Simulation summary

| Crystal | System | Method | Remark | Reaction energy from the separated reactants to the adsorbed products [eV] |
|---|---|---|---|---|
| bare Ru(0001) | reaction RuO4 → RuO3* + O* at a full inhibitor layer of butylphosphonic acid (bound by BuPO3H2 → PC4H10O3* + ½ H2; 5.7 per nm²), less one molecule per cell,, 1.57 nm² cell | optB88-vdW//r2SCAN+rVV10 | not checked against measurements; other bonds change too; the reference layer relaxed to a lower form | -4.03 |